Computed values

With PET-OMat-S (machine-learned potential), we obtain for rhombohedral Pb3CdSe2S2 (R-3m) ((4+4) SL) a ΔHf of -0.53 eV/atom.
Calculations on NbMoSe4 (Cm) with DFT-LDA (remark: doubtful) yield a density of states N(E) averaged over approximately EF ± 0.4 eV of 0.482 states/eV per atom.